First-principles data

1. rhombohedral Ti4NbCN4 (space group R-3m), neutral V_Ti center (next to 3 C and 3 N), 40 atoms per supercell, pure elements as reference: PBEsol formation energy E_f 5.8 eV